Calculated properties

formula	symmetry	functional	calculated lowest direct bandgap [eV]	Z_VBM	QP renormalization factor Z_CBM	calculated band gap with SOC [eV]	calculated spin-orbit-corrected direct band-gap energy [eV]
ordered Mg0.75Zn0.25Se	P-43m, no. 215	GW (G0W0@r2SCAN)	4.04	0.79	0.82	3.92	3.92